At the mBEEF level, the (110) surface of GeSiC in I41md (7.1 Å film) (remark: doubtful: it includes the strain energy of another functional's geometry) shows a surface energy of 1.31 J/m2. According to hybrid DFT (HSE06), the (110) surface of Zr3RuO in Cmcm (9.4 Å film) (remark: doubtful: it includes the strain energy of another functional's geometry) has a surface energy of 2.02 J/m2. At the hybrid DFT (HSE06) level, the (100) surface plane of titanium telluride (Ti5Te) in #65 (t_film = 6.0 Å) (remark: doubtful: it includes the strain energy of another functional's geometry) shows a surface energy of 1.59 J/m2. At the DFT (r2SCAN) level, the intermetallic Ca2Mg5Y (100) surface in #139 (t_film = 8.0 Å) shows a surface energy of 0.74 J/m2. According to PET-OMat-S (machine-learned potential), the intermetallic Mn4FePtNi4 (110) surface in #83 (t_film = 9.4 Å) has a surface energy of 1.94 J/m2. According to PBEsol+D3, the (110) surface plane of cadmium zinc selenide (Cd2ZnSe3) in #36 (t_film = 8.2 Å) (remark: doubtful: it includes the strain energy of another functional's geometry) has a surface energy of 0.53 J/m2. According to DFT (PBEsol), the (101) surface plane of hafnium manganese antimonide (Hf5MnSb2) in #140 (t_film = 7.3 Å) has a surface energy of 1.80 J/m2. According to hybrid DFT (HSE06), the intermetallic Sr2CaAu2 (101) surface in #127 (t_film = 11.8 Å) (remark: doubtful: it includes the strain energy of another functional's geometry) has a surface energy of 0.64 J/m2. According to MS-PBEl, the intermetallic TiW4 (110) surface in #87 (t_film = 14.9 Å) (remark: doubtful: it includes the strain energy of another functional's geometry) has a surface energy of 3.98 J/m2. At the BEEF-vdW level, the intermetallic CoNi2Cu (11-20) surface in #166 (t_film = 3.7 Å) (remark: doubtful: it includes the strain energy of another functional's geometry) shows a surface energy of 2.08 J/m2. At the MACE-MPA-0 (machine-learned potential) level, the intermetallic TiVRhGa (110) surface in #216 (t_film = 6.5 Å) shows a surface energy of 1.83 J/m2. According to PET-OMat-S (machine-learned potential), the (100) surface plane of barium magnesium gold silicide (BaMg2AuSi) in #107 (t_film = 4.5 Å) has a surface energy of 0.68 J/m2. According to PET-OMAD-S (machine-learned potential), the (100) surface of Hf3Si in I4/mmm (8.2 Å film) has a surface energy of 1.61 J/m2. According to DFT (PBEsol), the intermetallic ScTi4Ir5 (110) surface in #123 (t_film = 6.2 Å) has a surface energy of 2.34 J/m2. According to DFT (r2SCAN), the (001) surface plane of zirconium tantalum oxide (ZrTaO4) in #14 (t_film = 10.5 Å) has a surface energy of 1.18 J/m2. At the PET-MAD-S 1.6 (machine-learned potential) level, the (0001) surface plane of silver telluride (Ag3Te) in #194 (t_film = 7.1 Å) shows a surface energy of 0.60 J/m2. According to DFT (PBEsol), the Rb2Cd2OSe2 (010) surface in #12 (t_film = 10.6 Å) has a surface energy of 0.43 J/m2. According to DFT (PBEsol), the intermetallic BaPdIn (110) surface in #12 (t_film = 8.8 Å) has a surface energy of 0.90 J/m2. According to PET-OMat-S+D3(BJ) (machine-learned potential), the (10-10) surface of Rb2LiCrBr6 in P-3m1 (18.9 Å film) has a surface energy of 0.19 J/m2. At the AM05 level, the (001) surface plane of titanium cobalt silicide (Ti3CoSi2) in #58 (t_film = 11.2 Å) (remark: doubtful: it includes the strain energy of another functional's geometry) shows a surface energy of 2.71 J/m2. At the DFT (r2SCAN) level, the (111) surface plane of Cs2CeCl6 (cesium hexachlorocerate(IV)) in #225 (t_film = 12.2 Å) shows a surface energy of 0.07 J/m2. At the LAK level, the (010) surface of YO2 in C2/m (5.6 Å film) (remark: doubtful: it includes the strain energy of another functional's geometry) shows a surface energy of 1.60 J/m2. At the DFT (r2SCAN) level, the (110) surface of WSi in P4/nmm (11.2 Å film) shows a surface energy of 2.49 J/m2. According to hybrid DFT (HSE06), the Ba2HgAsSb (010) surface in #11 (t_film = 9.4 Å) has a surface energy of 0.55 J/m2. According to MS0, the intermetallic NiCuAl4 (10-10) surface in #164 (t_film = 4.9 Å) (remark: doubtful: it includes the strain energy of another functional's geometry) has a surface energy of 1.17 J/m2. According to hybrid DFT (HSE06), the CdZn3Se2Te2 (11-20) surface in #156 (t_film = 10.5 Å) has a surface energy of 0.15 J/m2. At the HISS level, the (001) surface of Hf4NO in P21/c (14.0 Å film) (remark: doubtful: it includes the strain energy of another functional's geometry) shows a surface energy of 2.81 J/m2. According to hybrid DFT (HSE06), the intermetallic Nb7Ru (100) surface in #139 (t_film = 4.6 Å) (remark: doubtful: it includes the strain energy of another functional's geometry) has a surface energy of 2.48 J/m2. According to hybrid DFT (HSE06), the MgCd3S3Se (11-20) surface in #156 (t_film = 10.4 Å) has a surface energy of 0.37 J/m2. According to PET-OMat-S (machine-learned potential), the intermetallic Hf2Ni4ZnAl (11-20) surface in #164 (t_film = 10.1 Å) has a surface energy of 1.92 J/m2. According to r2SCAN+rVV10, the (100) surface plane of NaIO3 (sodium iodate) in #62 (t_film = 6.4 Å) has a surface energy of 0.47 J/m2. According to DFT (r2SCAN), the (110) surface plane of niobium cobalt germanide (NbCoGe) in #216 (t_film = 10.0 Å) has a surface energy of 2.66 J/m2.